Computed values

Q: What does r2SCAN+U give for Fe1 O24 P6 Ti3 V2 in R3, No. 146?
A: The compression modulus is 134 GPa.

Task: estimate the r²SCAN result for B2 Be2 Ca1 F1 Na1 O6 in Cc, No. 9.
Answer: compression modulus 80 GPa

Task: estimate the r²SCAN result for La2Mg16Pd in R3m.
Answer: compression modulus 42 GPa

Q: What does r²SCAN give for Sr3PdSn3Ge2 in P-62m?
A: The compression modulus is 53 GPa.